Within rev-vdW-DF2, an ordered monolayer of the silanetriol C11H26O4Si (O-H* + R-Si(OH)3 → O-Si(OH)2R* + H2O, R = 11-hydroxyundecyl) on hydroxylated (0001) surface of α-Al2O3 with a bridging OH coverage of 15.3 per nm² (coverage 5.11 molecules nm⁻², 1 per surface cell) (remark: this kind of calculation missed its lab check; such tilts were far too large; the silanes aren't cross-linked) is found to have a tail-group tilt (from surface normal) of 13 °.
A C atom (bonded to 2 F and 2 C; one of 4 alike) of intact adsorbed octafluorocyclobutane on clean monoclinic HfO2(-111) surface (at a coverage of 0.76/nm²) was studied in PBEsol ΔSCF on r2SCAN+rVV10 geometries (remark: its lab check passed, but had no case like this), where its EB(C 1s) (adsorbate-free surface E_vac = 0, calibrated to one experimental line) equals 296.59 eV.
Within r2SCAN-D4//ωB97X-D3(BJ), the gas-phase dissociative ionization e⁻ + Ta(NtBu)H → TaH⁺ + NtBu + 2 e⁻ (remark: not checked against measurements; a ground state's spin is unsure; lacks the spin-orbit correction) is found to have a thermochemical threshold at 0 K of 13.24 eV.
Within PBEsol, Ru(0001)-supported Ir5 cluster (prior to any reaction with the substrate) (remark: the same calculation in r2SCAN+rVV10 missed its lab check; a larger cell may hold a lower, longer shape) is found to have an energy of the heaped or upright form less the flat-lying form of 1.51 eV.
Within r2SCAN ΔSCF, an O atom (neighbours Ga at 1.83 Å (which has 4 O), Ga at 1.84 Å (4 O), Zn at 2.06 Å (4 O)) in non-crystalline In–Ga–Zn oxide with [In]:[Ga]:[Zn] = 2:3:1 (quenched sample no. 1, free of defects) (remark: not checked against measurements; a learned potential made the glass) is found to have an oxygen 1s core-level binding energy minus its mean value in the film without defects of 0.35 eV.
Within ωB97M-V without VV10//ωB97X-D3(BJ), gaseous RuO2(OH) (name: hydroxodioxoruthenium) (remark: not checked against measurements) is found to have a mean static electronic polarizability volume α′ of 6.96 Å^3.
Within optB86b-vdW, a bilayer of α-In2Se3 (fourfold side down) on α-In2Se3 (fourfold side up) in AcBbA AbBcA stacking (compressed along the stacking direction at 4 GPa, stacking written bottom first, anions in caps) (remark: not checked against measurements; a layer's own planes slip at some shifts, so it may keep its form only by symmetry; sensitive to the choice of valence shells) is found to have an energy (enthalpy) relative to AcBbA BcCaB stacking of 368.28 meV per unit cell and an interlayer separation measured between the facing planes of atoms of 3.334 Å.
Al(C2H5)2I* → Al(C2H5)2* + I* on the Al-terminated Al3Ta(110) surface was studied in rev-vdW-DF2 (remark: this method missed its lab check; the top lies below the separated reactants or products), where its energy barrier for the surface reaction from the adsorbed initial state equals 0.28 eV and its transition-state energy relative to the gas-phase reactant equals -1.52 eV.
An arsenic monovacancy (VAs) in cubic GaAs (charge +2, spin 1/2, about C3v symmetry, nucleus: As with 4 Ga at 2.45 to 2.46 Å, 6.03 Å from the atom with the most spin, mean of 6 alike) was studied in r2SCAN on HSE06 geometries (remark: this charge is never the stable one; the sign means little, as η is near 1), where its ⁷⁵As NQCC equals 9.09 MHz.
An N atom (bonded to 5 Ta at 2.17 to 2.32 Å; in the electrode's outer plane) in a stack of TaN(001)/amorphous Al2O3/TaN(001) with an excess of 4.8 O atoms nm⁻² was studied in r2SCAN (remark: one small model of the interface; the stack has a lower, rebuilt form), where its ground-state atoms-in-molecules (AIM) charge on N equals -1.77 e.
Within harmonic transition-state theory on RPBE//rev-vdW-DF2, the reaction AlH(CH3)2* → Al(CH3)2* + H* on Al-terminated θ-CuAl2(001) precovered with 6.8 CH3 per nm² (supercell area of 1.46 nm²) (remark: the surface itself rearranges; the layer rearranges into a higher form than its reference, and a lower one may exist; the barrier may be too high, as the path starts above the reactants' lowest state) is found to have a log10(k_rev/s⁻¹) at 300 °C, per site at unit coverages of 8.5.
Zr5Sn3P in P6_3/mcm, No. 193 (DFT-r2SCAN optimised crystal structure) was studied in PBEsol, where its ⟨vF⟩ equals 3.51 ×10⁵ m/s.
Within scalar-relativistic MP2, the Ti + Y system (two neutral atoms in free space) (lowest-energy state found, separate α and β spatial orbitals) (remark: less sure, as one determinant describes the pair poorly; unlike r2SCAN's) is found to have a Nα − Nβ at R = 2 Å of 3 and a Nα − Nβ at R = 2.2 Å of 1.
an isolated Rh adatom at an Ti-alloyed A-type step edge on Rh(111) (Ti in alternate edge sites) was studied in RPBE (remark: the same calculation in r2SCAN+rVV10 missed its lab check on barriers; the added element's arrangement is assumed), where its hop barrier on the terrace at the top of the step equals 0.214 eV, its Ed for hopping along the lower side of the step edge equals 0.803 eV, its Ea for step descent by hopping (initial state at the upper step edge) equals 0.634 eV, its Ehrlich-Schwoebel (ES) barrier, hopping mechanism, as descent saddle minus terrace saddle equals -0.121 eV, its downhill exchange barrier at the step, from the upper edge equals 0.130 eV and its ΔEES for the exchange mechanism, ETS(descent) − ETS(terrace) equals -0.625 eV.
Within LAK on r2SCAN geometries, an O atom (bonded to 3 Ga; 2.34 Å from the defect) at interstitial H (charge -1; as a hydroxyl; nearest metals Zn at 2.5 Å, Ga at 2.5 Å, In at 2.7 Å, Ga at 2.8 Å and Ga at 2.8 Å) in non-crystalline In–Ga–Zn oxide with [In]:[Ga]:[Zn] = 2:2:1 (remark: such values missed their lab check; a learned potential made the glass; metals trap two of the electrons, and in HSE06 such forms are almost never as stable as charge +1) is found to have a ¹⁷O C_Q of 5.53 MHz.
Fluorine replacing oxygen (FO) in α-quartz SiO2 was studied in r2SCAN, where its Bader charge on F for defect charge state q = +1 equals -0.90 e and its Bader charge on F for defect charge state q = -1 equals -0.89 e.
Within r2SCAN + Boltzmann transport, fcc Cu(110) under a thin melt-quenched Ta layer (layer of 26 atoms per nm², mean of 2 samples, 108 Å² surface cell) (remark: this method missed its lab check; a learned potential made the layer; so thin a layer can crystallize, which makes the result depend on the cell) is found to have a fraction of drift momentum lost in surface scattering, 1 - p (0 if specular) of 0.998, an excess resistivity × film thickness per surface, thick-film limit, mean over current directions of 13.12 μΩ cm nm, a Δρ·d per surface, thick-film limit, I ∥ [1-10] of 13.05 μΩ cm nm and a Δρ·d per surface, thick-film limit, I ∥ [001] of 13.20 μΩ cm nm.
the gas-phase reaction P(OiPr)3 → P(OH)(OiPr)2 + propene was studied in PBE0-D3(BJ) (remark: not checked against measurements), where its enthalpy of reaction at 298 K equals 74.5 kJ/mol and its entropy of reaction at 298 K and 1 bar equals 191 J/(mol K).
A Hf atom (bonded to 4 O at 1.99 to 2.44 Å and 3 W at 2.92 to 3.69 Å; 2.7 Å into the amorphous HfO2 from the electrode's outer plane) in a stack of metal-insulator-metal structure with W(110) electrodes and an amorphous HfO2 dielectric was studied in LAK ΔSCF on r2SCAN geometries (remark: atoms' shifts narrowly missed their lab check; one small model of the interface; the stack has a lower, rebuilt form; a final state screened by an electron from the metal, up to 1 eV under the poorly screened one; the shift's zero is unsure by a few tenths of an eV; the frozen core made Hf's shifts 21% too large in test molecules), where its Hf 4f core-level shift with respect to the mean binding energy in a-HfO2 3–5.5 Å from the metal equals -0.82 eV.
Within B3LYP-D4/C-PCM, the second transition state in the aqueous cleavage of the Si-O bond of SiF3-OSi(OH)F2 (a cluster model of SiO2) by HF2⁻ (3 further explicit waters, etchant at 1 mol/L, associative path; at this point: Si-F forms and H transfer) is found to have a length of the Si–O bond to the leaving group of 1.689 Å, an imag. freq. (abs. value) of 47 cm^-1, a Si-F distance (forming bond) of 2.679 Å and an attack angle relative to the bond to the leaving group of 78 °.
Within HSE06-D3//r2SCAN+rVV10, the CH4/β-Si3N4(0001) adsorption system with site densities of 6.0 per nm² for OH and 6.0 per nm² for NH (intact molecule, surface coverage 0.67 nm^-2) (remark: not checked against measurements; the surface is metastable, as it has a lower form) is found to have a binding energy to the surface (negative if bound) of -0.15 eV.
WAlB in Cmcm, No. 63 ((111)-oriented single crystal, current in the (111) plane at 90° to [10-1], completely diffuse boundary scattering at the surfaces) was studied in r2SCAN + a Boltzmann size-effect model (remark: not checked against measurements; its bulk resistivity comes from a calculation that missed its lab check), where its resistivity at 295 K for a film thickness of 5 nm equals 120 uOhm cm, its resistivity at 295 K for a film thickness of 10 nm equals 89.1 uOhm cm and its resistivity at 295 K for a film thickness of 20 nm equals 72.3 uOhm cm.
Within B3LYP-D4/C-PCM, the second transition state in the aqueous cleavage of the Hf-O bond of Hf(OH)3-OSi(OH)3 (a cluster model of a silicate of Hf) by F⁻ (3 further explicit waters, etchant at 1 mol/L, a path on which the metal first binds the new group; at this point: 2 H transfers) is found to have a length of the Hf–O bond to the leaving group of 2.260 Å and an imag. freq. (abs. value) of 906 cm^-1.
the gas-phase reaction RuBr4 → RuBr3 + Br was studied in ωB97M(2)//PBE0-D3(BJ) (remark: not checked against measurements), where its bond dissociation enthalpy, ΔH_298 equals 223.6 kJ/mol.